{"compound": "Cl6TaTe2", "space_group": "P-1", "method": "r2SCAN+rVV10", "formation energy per atom [eV per atom]": -1.22}